Compound; Symmetry; Case; Method; Remark; Result
YIr2Si2; P4/nmm; +2.4% uniaxial strain along [001], other dimensions held; PET-OMat-S (machine-learned potential); -; "energy relative to the unstrained cell 7.772 meV/atom; uniaxial stress, positive in tension 5.974 GPa"
Pb3SnSe3Te; Amm2; -1% biaxial strain in the (001) plane; GFN1-xTB (tight binding); -; "energy relative to the unstrained cell 2.990 meV/atom; mean in-plane stress, positive in tension -1.880 GPa"
CuNbO3; C2/m; ε_[100] = +1.5%, uniaxial; r2SCAN; -; "energy relative to the unstrained cell 0.561 meV/atom; uniaxial stress, positive in tension 1.117 GPa"
Mn3Ge; Pm-3m; shear strain of +3% between the [001] and [110] directions; SevenNet-l3i5 (machine-learned potential); -; "energy relative to the unstrained cell 3.334 meV/atom; shear stress 2.906 GPa"
RhBiSe; P213; +1% biaxial strain in the (111) plane; PBEsol; -; "energy relative to the unstrained cell 2.327 meV/atom; mean in-plane stress, positive in tension 1.857 GPa"
L10 PtFe; P4/mmm; under biaxial strain of +0.8% in the (001) plane; PET-OMat-S (machine-learned potential); not the ground state; "energy relative to the unstrained cell 1.976 meV/atom; mean in-plane stress, positive in tension 2.949 GPa"
HgZn3S4; P3m1; under biaxial strain of -1% in the (0001) plane; Stillinger-Weber (force field); -; "energy relative to the unstrained cell 1.436 meV/atom; mean in-plane stress, positive in tension -1.052 GPa"
Mg14Si5O24; Pbam; under biaxial strain of +2% in the (001) plane; AM05; -; "energy relative to the unstrained cell 7.649 meV/atom; mean in-plane stress, positive in tension 5.989 GPa"
B2SbAs; Cm; ε_[100] = +2%, uniaxial; PET-OMAD-S (machine-learned potential); -; "energy relative to the unstrained cell 4.091 meV/atom; uniaxial stress, positive in tension 4.104 GPa"
Ag5FCl4; I4/mmm; +2.4% biaxial (001) strain at constant perpendicular cell length; PET-OMAD-S (machine-learned potential); -; "energy relative to the unstrained cell 6.563 meV/atom; mean in-plane stress, positive in tension 1.980 GPa"
FeIrPt6; I4/mmm; -1% biaxial strain in the (001) plane; PBEsol; -; "energy relative to the unstrained cell 3.837 meV/atom; mean in-plane stress, positive in tension -4.145 GPa"
Zr5Te4; I4/m; -4.5% biaxial (001) strain at constant perpendicular cell length; CHGNet 0.3.0 (machine-learned potential); -; "energy relative to the unstrained cell 40.46 meV/atom; mean in-plane stress, positive in tension -5.911 GPa"
BiSnPS6; R3; under biaxial strain of +1.5% in the (0001) plane; rev-vdW-DF2; -; "energy relative to the unstrained cell 3.227 meV/atom; mean in-plane stress, positive in tension 1.594 GPa"
In3Al2P3As2; R3m; under biaxial strain of -2.4% in the (0001) plane; PET-OMat-S+D3(BJ) (machine-learned potential); -; "energy relative to the unstrained cell 12.86 meV/atom; mean in-plane stress, positive in tension -3.591 GPa"
Mg2Ga2S5; P-3m1; under biaxial strain of -1% in the (0001) plane; PET-OMat-S+D3(BJ) (machine-learned potential); -; "energy relative to the unstrained cell 1.765 meV/atom; mean in-plane stress, positive in tension -1.457 GPa"
N; P63/mmc; -2% biaxial strain in the (0001) plane; r²SCAN+D3(BJ); -; "energy relative to the unstrained cell 1.875 meV/atom; mean in-plane stress, positive in tension -0.205 GPa"
AgBC4PN3; R3m; +1.2% uniaxial strain along [11-20]; PBEsol; -; "energy relative to the unstrained cell 0.082 meV/atom; uniaxial stress, positive in tension 0.157 GPa"
pyrite-type SnO2; Pa-3; +3.38% shear strain between [110] and [001]; PBEsol; -; "energy relative to the unstrained cell 4.364 meV/atom; shear stress 3.690 GPa"
ZrO2; P42/nmc; +2.25% shear strain between [001] and [110]; PBEsol; -; "energy relative to the unstrained cell 0.584 meV/atom; shear stress 0.772 GPa"
B19 MoRh; -; ε_[100] = +2.4%, uniaxial; PET-MAD-S 1.6 (machine-learned potential); -; "energy relative to the unstrained cell 9.721 meV/atom; uniaxial stress, positive in tension 8.957 GPa"
Hg4STe3; P-43m; +1.5% biaxial strain in the (001) plane, other dimensions held; Stillinger-Weber (force field); -; "energy relative to the unstrained cell 4.397 meV/atom; mean in-plane stress, positive in tension 1.460 GPa"
cesium uranyl chloride (Cs2UO2Cl4); C2/m; under biaxial strain of +3% in the (010) plane; r²SCAN+SOC; -; "energy relative to the unstrained cell 4.185 meV/atom; mean in-plane stress, positive in tension 0.723 GPa"
Ga2Al3P5; R3m; ε_[11-20] = +3.6%, uniaxial; PET-MAD-S 1.6 (machine-learned potential); -; "energy relative to the unstrained cell 9.885 meV/atom; uniaxial stress, positive in tension 4.292 GPa"
Ag2ClI; P3m1; uniaxial strain ∥ [11-20]: +1.5%, transverse dimensions constant; GFN1-xTB (tight binding); -; "energy relative to the unstrained cell 1.111 meV/atom; uniaxial stress, positive in tension 0.734 GPa"